{"compound": "monoclinic ordered CdGeP0.5As1.5", "space_group": "C2, #5", "method": "GW (G₀W₀@r2SCAN)", "calculated band gap [eV]": 0.75}
{"compound": "tetragonal yttrium zirconium germanide YZrGe", "space_group": "I4/mmm, #139", "method": "HSE12s", "calculated band gap [eV]": 0.00}